DFT results

a-InGaZnO4 at a low density of 5.24 g/cm³, O atom (bonded to 1 In, 1 Ga and 1 Zn at 1.84 to 2.05 Å), quenched sample no. 3, free of defects; r²SCAN (remark: such values missed their lab check; a learned potential made the glass; the sign means little, as η is near 1); electric quadrupole coupling constant C_Q of the O-17 nucleus: -4.73 MHz; quadrupole asymmetry parameter η: 0.94